Calculated properties

compound, symmetry, system, lab value, method, remark, result
ScHf5(10-10), P-62m, 14.3-Å-thick slab, -, PBEsol, -, E_surf 2.15 J m⁻²
HfSnSSe3, P3m1, "Sb incorporated on the Se sublattice (site 1 of 3), 1 in every 12 substituted", -, LAK, "doubtful: the moment doesn't fit the electron count, so bands are partly filled on this k-mesh", total spin moment per cell 0.556 μB; highest spin magnetic moment among all atomic sites 0.127 μB
PdPb2Sn2(1 0 0), P2/c, 6.0-Å-thick slab, -, PBE, -, mean nearest-neighbor separation 2.842 Å; z_max − z_min of the slab's atomic positions 2.977 Å; shortest interatomic contact 2.796 Å
rutile GeO2(1 1 0), P4_2/mnm, 15.6-Å-thick slab, "bulk GeO2 (rutile, P42/mnm): band gap 4.68 eV", r2SCAN, -, theoretical direct band gap 2.229 eV
TiNbRu2, P4/mmm, -, -, PBEsol, -, lowest optical phonon frequency at Γ (imaginary shown as negative) 142.5 1/cm
RuCo(0 0 1), P2/m, 6.4-Å-thick slab, -, PW91, -, electronic DOS in a window of about ±0.2 eV centered on the Fermi energy 1.584 states/eV per atom; spin polarization P close to the Fermi level -21.03 %; highest spin magnetic moment among all atomic sites 1.435 μB
BiSb3Te4Se2, -, "neutral vacant Sb site (next to 3 Se and 3 Te) in a sheet, calculated in a cell of 20 atoms", -, PBEsol, doubtful, vacuum work function 5.34 eV
ordered Sc0.75In0.25N, Fmmm, "O incorporated on the N sublattice (site 2 of 3), 1 in every 16 substituted", -, LDA, doubtful: it includes the strain energy of another functional's geometry, substitution energy -2.98 eV
Mg3CdZn2Se6, P3m1, "neutral vacant Mg site (site 2 of 3), calculated in a cell of 36 atoms", -, r2SCAN, -, average displacement of first-nearest-neighbor atoms away from the defect site -0.110 Å; displacement d_max of the most displaced host atom 0.156 Å
ZnWO4, P2/c, "(001) surface, 7.5 Å film", -, PBE, -, IP 7.56 eV
Na3AgIn2, Fd-3m, -, -, r2SCAN+rVV10, -, electronic DOS in a window of about ±0.4 eV centered on the Fermi energy 0.331 states/eV per atom
cubic NiAs2(0 0 1), -, 8.7-Å-thick slab, "bulk NiAs2 (β, rammelsbergite, marcasite type, Pnnm): band gap 0.05 eV (ceramic, approximate thermal gap from 400-500 K data, sintered sample, resistivity versus temperature)", r2SCAN, -, theoretical bandgap energy 0.00 eV